- (121)-oriented o-FeLuO3 surface: r2SCAN+U ionization energy 6.19 eV
- BaHgCd2GeS6 (space group Cc), (20-1) surface: r²SCAN surface energy 0.34 J/m²
- ordered In0.25Ga0.75Te (space group P3m1, #156): r2SCAN+rVV10 volume 31.7 Å³ per atom
- Zr2TaInC2 (space group P63/mmc), (0001) surface: r²SCAN surface energy 1.78 J/m²
- B1 gallium nitride: r²SCAN formation energy -0.18 eV per atom; vs expt.: GaN (P63mc): formation enthalpy -37.7 kcal/mol (standard heat of formation extracted from N2 equilibrium pressure curve, equilibrium N2 pressure)
- Ni5Cr2O8 (space group Immm): r2SCAN+U formation energy -1.56 eV per atom
- D023-ZrGa3 (space group I4/mmm), (114) surface: r²SCAN work function 4.17 eV
- SnMgCuNaS4 (space group Pc, #7): HSE calculated least direct gap 2.48 eV, density 3.16 g/cm³
- HfCo2B2 (space group I4/mmm), compare: mixture: GGA-PBEsol volume in PBEsol 9.89 Å³ per atom, formation energy in PBEsol -0.753 eV per atom
- Au11Be6AgO24 (space group P-1, #2): r2SCAN+rVV10 bulk modulus 141 GPa
- Na2MgSiSe4 (space group C2): r²SCAN formation energy -1.11 eV per atom
- Ba3PO2N2H (space group P2_1/c, #14): r²SCAN density 5.38 g/cm³, energy above competing phases -34 meV/atom, cohesive energy 4.84 eV/atom